Computed values

When a 2D sheet of NbTe3 in Cmcm (thickness of 2 layers) is calculated with r²SCAN+D3(BJ), the cleavage energy is 0.57 J/m2.
When B4AlSb2PAs2 in Imm2 is calculated with BEEF-vdW, the CBM effective mass is 0.31 m₀.
When PtCu5 in C2/m is calculated with PBEsol, the ΔH_f is -0.06 eV per atom.
We ran HSE06 on a neutral Ni interstitial in Ra2IrNiO6 in Fm-3m (30-atom cell) and found that its computed largest spacing between adjacent energy levels near the Fermi level is 1.016 eV, its computed occupied-unoccupied gap is 1.016 eV, its net spin magnetisation per cell is 13 μB and its largest single-site spin moment (m_max) is 1.783 μB.
We ran r2SCAN on WRh8 in I4/mmm and found that its length of lattice vector a is 8.101 Å, its lattice parameter c is 3.814 Å, its ρ is 13.36 g/cc, its average nearest-neighbour interatomic distance is 2.659 Å and its closest atom–atom distance is 2.633 Å.
We ran PBEsol on the Fe4B3(001) surface in C2/c (7.4 Å thin film) and found that its surface energy γ is 3.81 J/m2.
We ran optB86b-vdW on Cd2Zn4S3Se3 in Pmm2 and found that its computed largest spacing between adjacent energy levels near the Fermi level is 1.014 eV and its computed occupied-unoccupied gap is 1.014 eV.
We ran HSEsol on Ta8VN9 in R3m (close pair) (remark: doubtful: it includes the strain energy of another functional's geometry) and found that its pair binding energy (negative = bound) is 0.081 eV.
When the N_O defect (site 1 of 3) in WPO5 in C2/c (on 1 of 20 sublattice sites) is calculated with r²SCAN+D3(BJ)-ATM, the D(E) averaged from about 0.4 eV below to about 0.4 eV above E_F is 0.381 states/eV per atom.
When Cd substituting for Ag (5-fold site) in Ag2HPO4 in P3112 (1 in 6) is calculated with WC (remark: doubtful: it includes the strain energy of another functional's geometry), the energy of substitution is -0.85 eV.
We ran PBEsol+DMFT on YPdAs in Pnma and found that its maximum PM-phase persistent d-shell moment is 0.000 μB and its maximum instantaneous local moment of a d shell is 0.726 μB.
We ran r2SCAN on the neutral Y_In defect in YScAgIn in F-43m (simulation box of 32 atoms) and found that its D(E) averaged from about 0.4 eV below to about 0.4 eV above E_F is 0.892 states/eV per atom.
We ran MS-B86bl on the neutral Na_Mo defect in NaMoCl6 in R-3 (32-atom supercell, elemental reference states) (remark: doubtful: it includes the strain energy of another functional's geometry) and found that its energy of formation is 4.33 eV.
We ran LDA on the Mn_Ni defect (site 2 of 4) in Sc3Ni7P4 in C2/m (on 1 of 14 sublattice sites) and found that its D(E) averaged from about 0.4 eV below to about 0.4 eV above E_F is 0.603 states/eV per atom, its spin polarization ratio near the Fermi energy is 1.31 %, its net spin magnetisation per cell is 3.035 μB and its largest single-site spin moment (m_max) is 2.386 μB.
When a (110)-oriented surface of Cu2O3 (copper(III) oxide) in Fdd2 (11.2 Å thin film) is calculated with HSE06, the ionisation energy is 8.17 eV.
We ran HSE03 on Sb substituting for Se in MgAgSe2O6 in C2/m (1 in 6) (remark: doubtful: the average over energy may be far from the value at the Fermi level itself, and can even change the other way) and found that its D(E) averaged from about 0.4 eV below to about 0.4 eV above E_F is 0.039 states/eV per atom.
When the ZnAlNO(100) surface in Pca21 (13.7 Å thin film) is calculated with HSE06, the computed min. direct gap is 3.074 eV.
We ran MEAM (force field) on V8Pt in I4/mmm (remark: without LO-TO splitting) and found that its top zone-centre optical mode is 272 cm-1.
When the Ga_Cd defect (site 3 of 3) in MgCd3Zn4O8 in Pm (on 1 of 6 sublattice sites) is calculated with r2SCAN, the energy of substitution is -1.67 eV.
When GeAs2Te4 in R-3m is calculated with TASK, the orientationally averaged effective hole mass (harmonic average) is 0.161 m₀.
We ran HSE12s on a 2D sheet of PbCN2 (lead cyanamide) in Pnma (1-layer) and found that its computed E_gap is 3.02 eV.
When Fe2Al in P-3m1 is calculated with v2-sregTM, the D(E) averaged from about 0.2 eV below to about 0.2 eV above E_F is 0.484 states/eV per atom, the Fermi-surface average of v_F is 5.022 10⁵ m/s, the spin polarization ratio near the Fermi energy is -13.44 % and the largest single-site spin moment (m_max) is 2.214 μB.
When the Cd5S2Se3(100) surface in I-4m2 (6.3 Å thin film) is calculated with HSE06, the electron affinity χ is 3.82 eV.
We ran GAM on the Pt8Ni(100) surface in I4/mmm (12.3 Å thin film) (remark: doubtful) and found that its work function φ is 5.07 eV.